Crystal & System & Theory & Remark & Result \\
\hline
single Ti adatom on free-standing pristine monolayer 1H-WSe2 under 2% biaxial tensile strain & - & HSE06+rVV10 on r²SCAN+rVV10 geometries & the same calculation in r2SCAN+rVV10 missed its lab check & energy relative to the free atom (at the transition state for passing through) -0.89 eV \\
one O atom on free-standing graphene with a six-atom hole (one ring) whose 6 rim atoms are replaced by O & - & r²SCAN+rVV10 & r2SCAN+rVV10 missed the one such barrier measured; the top is that of leaving the landing site, not of the opening itself; changing places with one of the sheet's atoms may be far easier & energy relative to the free atom (at the transition state for passing through) -0.16 eV; energy relative to ½ O2 (at the transition state for passing through) 2.65 eV; energy relative to an adatom on the pristine sheet (at the transition state for passing through) 1.64 eV \\
single Nb atom on freestanding 1T-PtS2 monolayer with two S vacancies at nearest sites on opposite faces & - & rev-vdW-DF2 on r²SCAN+rVV10 geometries & the same calculation in r2SCAN+rVV10 missed its lab check; may not be converged; the empty opening is metastable & energy relative to the free atom (at the transition state for passing through) -5.77 eV \\
one H atom on an unsupported h-BN monolayer with a 21.8° misorientation tilt boundary of five- and seven-membered rings bearing B–B bonds & the relaxed defect's faces differ, one named the top side & r²SCAN+rVV10 & not checked against measurements; roughly relaxed, and needn't be a minimum or a saddle & energy relative to the free atom (held at the neck of the widest channel) 0.41 eV \\
one H atom on a free-standing trigonal-prismatic (1H) WSe2 monolayer with one missing Se in each face at the closest possible spacing & - & rev-vdW-DF2 on r²SCAN+rVV10 geometries & r2SCAN+rVV10 missed the one such barrier measured; partly strain, at r2SCAN+rVV10's lattice constant & energy relative to the free atom (at the transition state for passing through) -2.01 eV; energy relative to ½ H2 (at the transition state for passing through) 0.41 eV \\
one B atom on free-standing monolayer h-BN with a six-atom hole (one ring) & - & r²SCAN+rVV10 & not checked against measurements; roughly relaxed, and needn't be a minimum or a saddle & energy relative to the free atom (held at the neck of the widest channel) -2.20 eV \\
one Cd atom on a free-standing 1H-MoTe2 monolayer with a top-bottom Te vacancy pair at the closest possible separation & - & RPBE on r²SCAN+rVV10 geometries & the same calculation in r2SCAN+rVV10 missed its lab check; may not be converged & energy relative to the free atom (at the transition state for passing through) 1.34 eV; energy relative to an adatom on the pristine sheet (at the transition state for passing through) 1.20 eV \\
single Nb atom on free-standing monolayer 1H-WSe2 with a V_WSe6 vacancy complex (one W and its six Se neighbours missing) & - & RPBE on r²SCAN+rVV10 geometries & the same calculation in r2SCAN+rVV10 missed its lab check; the top is a crossing of two electronic states; includes a lasting relaxation of the sheet; the empty opening is metastable & energy relative to the free atom (at the transition state for passing through) -7.36 eV; energy relative to an adatom on the pristine sheet (at the transition state for passing through) -6.14 eV \\
lone cesium atom on a free-standing one-layer InSe membrane with one missing Se atom in the top face & - & HSE06+rVV10 on r²SCAN+rVV10 geometries & the same calculation in r2SCAN+rVV10 missed its lab check; may not be converged & energy relative to the free atom (at the transition state for passing through) 0.84 eV; energy relative to an adatom on the pristine sheet (at the transition state for passing through) 2.65 eV \\
one selenium atom on suspended defect-free monolayer 1H-WS2 & - & RPBE-D3(0) on r²SCAN+rVV10 geometries & r2SCAN+rVV10 missed the one such barrier measured; bonds of the sheet break open; new bonds form within the sheet; partly strain, at r2SCAN+rVV10's lattice constant & energy relative to the free atom (at the transition state for passing through) 6.18 eV \\
free-standing monolayer 1H-MoS2 at 4% biaxial tension with two S vacancies, one in each face and as close as possible, plus one adsorbed Na atom & - & RPBE on r²SCAN+rVV10 geometries & the same calculation in r2SCAN+rVV10 missed its lab check; the highest hop lies on one face, not in the crossing & energy relative to the free atom (at the transition state for passing through) 1.22 eV; energy relative to an adatom on the pristine sheet (at the transition state for passing through) 2.71 eV \\
single Zr atom on freestanding 1T-SnS2 monolayer with two S vacancies at nearest sites on opposite faces & - & r²SCAN+rVV10 & this method missed its lab check & energy relative to the free atom (at the transition state for passing through) -5.85 eV; energy relative to bulk Zr (at the transition state for passing through) 0.11 eV; energy relative to an adatom on the pristine sheet (at the transition state for passing through) 0.28 eV \\
single Si atom on free-standing 1L h-BN with a single B vacancy rimmed by 3 substitutional O atoms & - & HSE06-D3(BJ) on r²SCAN+rVV10 geometries & r2SCAN+rVV10 missed the one such barrier measured; bonds of the sheet break open; partly strain, at r2SCAN+rVV10's lattice constant & energy relative to the free atom (at the transition state for passing through) 1.43 eV; energy relative to an adatom on the pristine sheet (at the transition state for passing through) 2.21 eV \\
one Mn atom on free-standing nanoporous graphene with a H-terminated one-ring pore (6 C atoms removed, 6 rim atoms each bonded to one H) & - & r²SCAN+rVV10 & this method missed its lab check; the highest hop lies on one face, not in the crossing & energy relative to the free atom (at the transition state for passing through) 0.75 eV; energy relative to bulk Mn (at the transition state for passing through) 4.20 eV; energy relative to an adatom on the pristine sheet (at the transition state for passing through) 1.16 eV \\